We ran r2SCAN+rVV10 on CsKGeSe2S in C2/m, no. 12 and found that its field gradient Vzz (S) is 16.6 ×10²¹ V/m², its field gradient's asymmetry (S) is 0.13, its quadrupole coupling size (S) is 27.9 MHz and its highest NQR line (S) is 14.0 MHz.

We ran DFT-r2SCAN on Ba2ThF8 in I4/mmm and found that its field gradient Vzz (Ba) is 4.87 ×10²¹ V/m², its field gradient's asymmetry (Ba) is 0.00, its quadrupole coupling size (Ba) is 27.8 MHz, its highest NQR line (Ba) is 13.9 MHz, its field gradient Vzz (Th) is -11.9 ×10²¹ V/m² and its field gradient's asymmetry (Th) is 0.00.

When C5H11IN2OS in P-1, no. 2 is calculated with r2SCAN+rVV10, the field gradient Vzz (O) is -14.4 ×10²¹ V/m², the field gradient's asymmetry (O) is 0.79, the quadrupole coupling size (O) is 8.92 MHz, the highest NQR line (O) is 2.44 MHz, the field gradient Vzz (S) is 18.8 ×10²¹ V/m² and the field gradient's asymmetry (S) is 0.78.

When C3H9ClN4O7 in P-1 is calculated with r2SCAN+rVV10, the field gradient Vzz (Cl) is -1.11 ×10²¹ V/m², the field gradient's asymmetry (Cl) is 0.80, the quadrupole coupling size (Cl) is 2.19 MHz and the highest NQR line (Cl) is 1.20 MHz.